First-principles data

VN [P$\bar{6}$m2], vacancy-mediated migration of silicon, N-substitutional, in a pair with V_N, rich limits at Δμ$_i$ = 0 or zero vacancy formation energy, whichever is reached first, without other compounds
functional: PBEsol on r²SCAN geometries
remark: the same calculation in r2SCAN missed its lab check; a structure wasn't relaxed in its final electronic state; an upper bound; diffusion in real samples may be far faster
V-rich activation energy for diffusion via equilibrium vacancies: 4.27 eV
N-rich activation energy for diffusion via equilibrium vacancies: 7.03 eV

Ti$_5$Si$_3$ [P6$_3$/mcm], vacancy-mediated migration of calcium, Ti-substitutional, in a pair with V_Ti, rich limits at Δμ$_i$ = 0 or zero vacancy formation energy, whichever is reached first, without other compounds
functional: optB86b-vdW on r²SCAN geometries
remark: the same calculation in r2SCAN missed its lab check; an upper bound; diffusion in real samples may be far faster
Ti-rich activation energy for diffusion via equilibrium vacancies: 5.46 eV
Si-rich activation energy for diffusion via equilibrium vacancies: 4.22 eV